formula, case, theory, remark, "V_2 − V_1 (mean electrostatic potential at each layer's atoms, layers numbered from the bottom) [mV]", "V_3 − V_2 (mean electrostatic potential at each layer's atoms, layers numbered from the bottom) [mV]", "V_4 − V_3 (mean electrostatic potential at each layer's atoms, layers numbered from the bottom) [mV]"
4-layer GaS with AbbA CaaC AbbA BaaB stacking, "site letters run upward through the stack, cations lowercase and anions uppercase", LDA, not checked against measurements, 30.2, -24.3, -5.6